[DFT (PBEsol)] AgCuAl (F-43m): DOS near EF (about ±0.2 eV) = 0.387 states/eV per atom, mean Fermi speed = 11.41 10⁵ m/s, shear modulus (VRH average) = 8.88 GPa, Young's modulus (Voigt–Reuss–Hill average) = 25.88 GPa, elastic stiffness c11 = 115.4 GPa, elastic stiffness c12 = 92.58 GPa
[AM05] CaAl2Si2 (P-3m1): DOS near EF (about ±0.2 eV) = 0.147 states/eV per atom